* Y<sub>2</sub>Pt<sub>3</sub>PdAl<sub>2</sub> (P3m1, No. 156): r2SCAN density of electronic states g(E) within roughly 0.2 eV on either side of the Fermi level 0.504 states/eV per atom
* Fr3RbBrCl3 (Amm2), on the lattice of Fr3KBrCl3: r2SCAN threshold energy for strong absorption (10 per micrometer) 5.816 eV, reflectivity at 589 nm 6.060 %, refractive index at 589 nm 1.653, 589 nm extinction coefficient 0.000, refractive index at 193 nm 1.998, 193 nm extinction coefficient 0.268
* Co<sub>8</sub>P<sub>8</sub>Te<sub>5</sub>Se<sub>3</sub> (P1, No. 1), -3% biaxial (001) strain at constant perpendicular cell length: GW (G0W0 from PBEsol) computed bandgap 0.8 eV
* Cd<sub>2</sub>As<sub>3</sub>I (C2/c, No. 15): r2SCAN minimum first-shell distance around Cd 2.667 Å, longest Cd–neighbour distance in the first coordination sphere 3.016 Å
* Pb<sub>4</sub>Sn<sub>3</sub>S<sub>7</sub> (Imm2, No. 44): r2SCAN lattice parameter along the a axis 4.174 Å, unit-cell parameter b 5.910 Å, lattice constant c 29.26 Å, crystallographic density D<sub>x</sub> 6.485 g/cm^3, average nearest-neighbor distance 2.925 Å
* LaPS (Pnma, No. 62): r2SCAN electron effective mass m* 0.35 m_0
* Au8InSn2 (C2/m), -1.5% biaxial strain in the (001) plane: PBEsol density of electronic states g(E) within roughly 0.4 eV on either side of the Fermi level 0.338 states/eV per atom, strain energy per atom 1.322 meV per atom, average in-plane stress (tensile positive) -0.551 GPa
* Nb<sub>6</sub>MnMg (Pm-3, No. 200), -1.6% uniaxial strain parallel to [111]: LDA (VWN) (remark: doubtful: the average over energy may be far from the value at the Fermi level itself, and can even change the other way) density of electronic states g(E) within roughly 0.2 eV on either side of the Fermi level 0.766 states/eV per atom